formula, theory, remark, harmonic free energy of adsorption at 10 Pa (200 °C) [eV], harmonic free energy of adsorption at 10 Pa (300 °C) [eV], harmonic free energy of adsorption at 10 Pa (400 °C) [eV]
Al(C₂H₅)₂I adsorbate on Al/Cu-terminated η2-CuAl(001) slab (axes b < c < a), rev-vdW-DF2, this method missed its lab check on binding energies, -0.50, -0.22, 0.06
Al(N(CH3)2)2Cp adsorbed on Al-terminated D023-ZrAl3(110), rev-vdW-DF2, this method missed its lab check on binding energies, -1.37, -1.03, -0.69